Calculated properties

When a neutral Pd vacancy in Sc4PdGa3 (space group Pmm2) (32-atom cell, from the pure elements) is calculated with r2SCAN-L (remark: doubtful: it includes the strain energy of another functional's geometry), the E_f is 2.44 eV.

When W2Co2Cu3Ni (space group Fmmm) is calculated with PBEsol, the v_t (polycrystal) is 1.560 km s⁻¹ and the Θ_D (elastic) is 230.8 K.

When Al3Ni2CoZr2Hf (space group Amm2, orthorhombic) is calculated with r2SCAN, the ΔE_f is -0.61 eV atom⁻¹.

We ran HSE06 on Y2IrNi (space group P21/m) and found that its near-Fermi-level density of states (DOS, window half-width ≈ 0.2 eV) is 0.421 states/eV per atom.

When Cu4Sr4Si3Ge5 (space group Cm, monoclinic) is calculated with r2SCAN, the atomic volume is 20.1 A^3/atom.

We ran LDA on a neutral Ni-on-Pd antisite (next to 2 Fe, 4 Ni and 6 Pd) in FePd2Ni (space group P2/m) (32-atom cell, from the pure elements) (remark: doubtful: it includes the strain energy of another functional's geometry) and found that its E_f is 0.29 eV.

When a P substitutional on Te (P_Te) (site 1 of 2) in BiSc5Te4 (space group C2/m, monoclinic) (1 in 12) is calculated with r2SCAN, the a is 7.205 Å, the b-axis length is 20.80 Å, the lattice parameter c is 4.158 Å, the average distance from the impurity site to the 6 nearest atoms is 2.536 Å and the change in cell volume per atom is -1.373 %.

We ran r2SCAN on a Li substitutional on Ag (Li_Ag) (next to 2 Ag and 10 Pt) in Ag3Pt5 (space group Cmmm, orthorhombic) (16.7% Li) and found that its a is 7.798 Å, its b-axis length is 8.111 Å, its lattice parameter c is 3.949 Å, its average distance from the impurity site to the 12 nearest atoms is 2.774 Å and its change in cell volume per atom is -1.673 %.

When InCuCoSc (space group F-43m, cubic) is calculated with HSE06 (remark: doubtful), the highest spin magnetic moment among all atomic sites is 1.881 Bohr magnetons.

When the (100) surface of TiPt5 (space group Cmmm) (5.8 Å film) is calculated with HSE06 (remark: doubtful: it includes the strain energy of another functional's geometry), the surface formation energy is 2.31 J/m².

When the (001) surface of CaLa4N4 (space group I4/m) (5.3 Å film) is calculated with PBEsol, the calculated band gap E_g is 0.00 eV.

When SrBaSi(100) (space group Pnma, orthorhombic) (4.2 Å film) is calculated with PET-OMat-S+D3(BJ) (machine-learned potential), the surface formation energy is 0.57 J/m².

When Hg2Cd3STe4(11-20) (space group R3m, rhombohedral) (9.0 Å film) is calculated with HSE06, the surface formation energy is 0.16 J/m².

When a Te substitutional on Se (Te_Se) (site 1 of 3) in Hg2Cd2SSe3 (space group Pm, monoclinic) (1 in 12) is calculated with LDA (remark: doubtful: it includes the strain energy of another functional's geometry), the energy of substitution is 0.41 eV.

When MoW4Ta3(110) (space group P4/mmm, tetragonal) (6.8 Å film) is calculated with r2SCAN, the surface formation energy is 3.31 J/m².

When Pt5Co(010) (space group Cmmm, orthorhombic) (5.8 Å film) is calculated with PBEsol, the magnetic moment is 0.58 μB/atom.